DFT results

Ho₂NiSi (space group Amm2) was studied in r²SCAN (remark: 4f moments left out), where its net magnetic moment μ equals 0.00 μB per atom. The (21-31) surface of LuFe4B (space group P6/mmm) was studied in r²SCAN, where its γ_surf equals 2.49 J m⁻². α-Mg2V2O7 (space group P21/c) was studied in Meep, on r²SCAN with the gap of HSE06, where its ER of the wire-grid polarizer (WGP) at 193 nm equals 33.4 dB and its wire-grid polarizer transmittance at 193 nm equals 30 %. Within r²SCAN, the (011̄5) surface of Nb₅W₃ (space group R3̄m) is found to have a γ_surf of 2.84 J m⁻². Within r²SCAN, LiZr₂Rh₃ (space group P3̄m1) is found to have a shear modulus μ of 43 GPa and a Young's modulus of elasticity of 120 GPa. Fe-langasite Sr₃Fe₃SbSi₂O₁₄ was studied in r²SCAN+rVV10, where its ¹²¹Sb quadrupole coupling constant equals 1.31 mm/s. Within Boltzmann equation in r²SCAN+U, MnZrO3 (space group R3c) (temperature: 300, grain: 20) (remark: without scattering by spins) is found to have a directionally averaged κL at room temperature (BTE, r2SCAN+U) of 7.15 W m-1 K-1, a lowest directional κL at room temperature (r2SCAN+U, phonon BTE) of 6.91 W m-1 K-1, a κL,max/κL,min at room temperature from the r²SCAN+U phonon BTE of 1.10 and a mean LTC in 20 nm grains at room temperature from Boltzmann transport calculations using r2SCAN with a Hubbard U correction of 3.04 W m-1 K-1. Pd₂AsTe (space group P6̄m2) was studied in r²SCAN, where its computed band-gap energy equals 0.00 eV.